First-principles data

1. AlN, Ge–N defect pair (Ge<sub>Al</sub>–N<sub>i</sub>), q = -1, S = 1/2, approximate Cs symmetry: PBEsol on HSE06 geometries (remark: this charge is never the stable one) net spin on all the Al atoms 0.19 electrons, net spin on all the Ge atoms 0.29 electrons, net spin on all the N atoms 0.52 electrons
2. α-Al<sub>2</sub>O<sub>3</sub>, C–Zr defect pair (CO–ZrAl), 0 charge state, S = 1/2, symmetry close to C1: DD-PBE0 on HSE06 geometries net spin on all the Al atoms 0.02 electrons, net spin on all the C atoms 0.74 electrons, net spin on all the O atoms 0.15 electrons, net spin on all the Zr atoms 0.08 electrons